Formula; Symmetry; Theory; Result
IrIn6; P4/mmm; DFT (r2SCAN); "field gradient Vzz (Ir) 1.54 ×10²¹ V/m²; field gradient's asymmetry (Ir) 0.00; quadrupole coupling size (Ir) 30.3 MHz; highest NQR line (Ir) 15.1 MHz"
Ba3In2OsO9; Immm; DFT (r2SCAN); "field gradient Vzz (Os) -12.6 ×10²¹ V/m²; field gradient's asymmetry (Os) 0.38; quadrupole coupling size (Os) 262 MHz; highest NQR line (Os) 134 MHz"
Sr2Ca2Zn; I4/mmm; DFT (r2SCAN); "field gradient Vzz (Sr) -3.46 ×10²¹ V/m²; field gradient's asymmetry (Sr) 0.28; quadrupole coupling size (Sr) 25.5 MHz; highest NQR line (Sr) 4.23 MHz; field gradient Vzz (Ca) 0.71 ×10²¹ V/m²; field gradient's asymmetry (Ca) 0.13"
Sr3Pt2Ge4; C2/m; DFT (r2SCAN); "field gradient Vzz (Pt) 12.5 ×10²¹ V/m²; field gradient's asymmetry (Pt) 0.16"
Mg2Rh4Pt2B; I4/mmm; DFT (r2SCAN); "field gradient Vzz (Pt) -14.4 ×10²¹ V/m²; field gradient's asymmetry (Pt) 0.00"
CaPd5Au2; I4/mmm; DFT (r2SCAN); "field gradient Vzz (Au) 22.6 ×10²¹ V/m²; field gradient's asymmetry (Au) 0.13"
PdPtAuTe4; Imma; r2SCAN+rVV10; "field gradient Vzz (Pt) -9.42 ×10²¹ V/m²; field gradient's asymmetry (Pt) 0.22"
YAuTe2; Ima2; r2SCAN+rVV10; "field gradient Vzz (Au) 20.4 ×10²¹ V/m²; field gradient's asymmetry (Au) 0.89; quadrupole coupling size (Au) 270 MHz; highest NQR line (Au) 152 MHz"
HfFePt2; P4/mmm; DFT (r2SCAN); "field gradient Vzz (Pt) 4.45 ×10²¹ V/m²; field gradient's asymmetry (Pt) 0.99"
La8CoNi2Ir; P2/m; DFT (r2SCAN); "field gradient Vzz (Ir) 25.1 ×10²¹ V/m²; field gradient's asymmetry (Ir) 0.71; quadrupole coupling size (Ir) 495 MHz; highest NQR line (Ir) 267 MHz"
MgIrSi; Pnma; DFT (r2SCAN); "field gradient Vzz (Ir) 8.52 ×10²¹ V/m²; field gradient's asymmetry (Ir) 0.34"
Y3IrB7; Cmcm; DFT (r2SCAN); "field gradient Vzz (Ir) 2.91 ×10²¹ V/m²; field gradient's asymmetry (Ir) 0.80; quadrupole coupling size (Ir) 57.4 MHz; highest NQR line (Ir) 31.6 MHz"